Relaxed structures from a DFT study of Hf on Si's site next to P on Si's site in SiO2 (P3221)

They can include metastable forms, forms that only their symmetry keeps from distorting, and reference structures, such as a clean host or a free molecule. Many lattices were held, and may come from another functional. Learned potentials proposed many of the starting structures, and made any amorphous part.

A supercell with the defect (1 Hf, 96 O, 1 P and 46 Si atoms, net moment 1 μB), relaxed in HSE06:
144
Lattice="-12.2981 4.2602 0 -2.4596 -12.7805 0 7.3788 4.2602 10.8321" pbc="T T T"
Si -11.013 -2.08 0.013
Si -1.177 -2.021 0.007
Si -8.553 2.246 0.032
Hf -13.215 -6.201 0.168
O -6.781 -5.964 0.478
O -2.096 -6.049 0.559
O -12.015 2.473 0.638
O -4.627 -10.269 0.662
O -11.307 -6.026 0.66
O -9.574 -1.763 0.661
O -4.644 -1.798 0.658
O -7.091 2.486 0.653
O -7.111 -2.525 1.144
O -4.623 1.756 1.116
O -4.474 -6.753 1.231
O -11.997 -2.611 1.182
O -2.178 -2.493 1.184
O -9.557 1.809 1.216
O -2.239 -10.992 1.439
O -9.062 -6.444 1.4
Si -1.172 -6.584 1.769
Si -5.97 -6.501 1.775
Si -8.552 -2.256 1.807
Si -3.643 -2.288 1.822
Si -11.038 1.983 1.821
Si -6.06 1.997 1.789
Si -3.741 -10.757 1.918
P -10.61 -6.702 1.901
O -12.021 -7.615 2.295
O -1.731 -7.98 2.377
O -6.575 -7.868 2.376
O 0.764 -3.682 2.436
O -4.114 -3.683 2.472
O -9.081 -3.627 2.462
O -6.558 0.618 2.45
O -1.858 0.644 2.495
O -1.106 -5.467 2.934
O -5.973 3.139 2.921
O -5.997 -5.405 2.963
O -3.64 -1.184 2.998
O 1.257 -1.162 2.985
O -8.446 -1.132 2.957
O -3.725 -9.609 3.06
O -10.744 -5.606 3.058
Si -7.487 -8.501 3.551
Si -2.655 -8.531 3.599
Si -9.907 -4.329 3.645
Si -5.07 -4.27 3.633
Si -0.158 -4.338 3.589
Si -7.505 0.006 3.604
Si 2.149 0.053 3.554
Si -2.719 -0.044 3.661
O -8.425 -7.395 4.245
O -3.481 -7.315 4.235
O -8.442 1.156 4.223
O -10.93 -3.282 4.316
O -1.072 -3.202 4.272
O -5.99 -3.107 4.257
O 1.213 1.03 4.415
O -3.642 1.065 4.365
O -9.007 3.701 4.528
O -1.688 -9.176 4.719
O 0.789 -5.005 4.71
O -1.728 -0.694 4.749
O -4.078 3.641 4.687
O -8.91 -4.872 4.784
O -4.183 -4.887 4.832
O -6.579 -0.614 4.769
Si -8.542 2.356 5.295
Si 1.286 -6.359 5.421
Si -8.485 -6.292 5.417
Si -3.611 -6.262 5.441
Si -1.172 -2.052 5.4
Si -6.065 -1.992 5.423
Si -3.644 2.28 5.424
Si 1.255 2.254 5.455
O 0.264 -1.742 6.05
O 2.739 2.483 6.039
O -7.104 2.648 5.964
O -7.038 -6.111 6.085
O -2.175 -5.981 6.106
O -9.568 -1.815 6.075
O -4.621 -1.758 6.104
O -2.184 2.521 6.059
O 2.737 -2.369 6.461
O -7.086 6.028 6.539
O -4.594 -6.881 6.564
O 0.261 -6.802 6.586
O -2.161 -2.556 6.568
O -7.083 -2.487 6.568
O -4.674 1.883 6.597
O 0.28 1.862 6.672
Si -6.042 -6.649 7.228
Si -8.53 -2.261 7.23
Si -3.605 -2.318 7.229
Si 1.308 -2.21 7.183
Si -1.209 2.032 7.245
Si 3.762 2.01 7.196
Si -6.167 2.092 7.155
Si -1.172 -6.502 7.256
O -6.748 0.696 7.701
O -4.117 -3.731 7.807
O -1.743 0.624 7.812
O -1.737 -7.862 7.912
O -9.007 -3.65 7.887
O 0.808 -3.589 7.856
O 3.267 0.636 7.869
O -4.143 4.77 7.877
O 3.837 3.144 8.34
O -5.94 -5.549 8.395
O -1.052 -5.362 8.39
O 3.833 -5.391 8.383
O -3.488 -1.244 8.438
O 1.393 -1.107 8.354
O -6.129 3.141 8.379
O -1.161 3.126 8.431
Si 2.323 -8.525 9.017
Si -5.039 -4.357 8.975
Si -0.107 -4.224 9.029
Si -2.564 -0.052 9.022
Si 2.328 0.015 9.027
Si -7.568 0.086 8.953
Si -5.117 4.206 9.038
Si -0.195 4.252 9.06
O -5.988 -3.224 9.591
O 3.753 -3.066 9.607
O 1.396 -7.375 9.652
O -3.527 1.035 9.716
O 1.373 1.145 9.656
O -6.01 5.377 9.686
O -1.143 5.356 9.739
O -1.031 -3.113 9.754
O -1.495 -0.581 10.106
O -6.535 -0.399 10.09
O -4.097 -4.9 10.171
O 0.842 -4.869 10.157
O 3.254 -0.591 10.205
O -4.212 3.527 10.186
O 0.769 3.627 10.193
O 5.682 3.612 10.189
Si 1.319 -6.257 10.81
Si 3.792 -1.985 10.808
Si -0.928 -1.9 10.824
Si 1.285 2.242 10.83
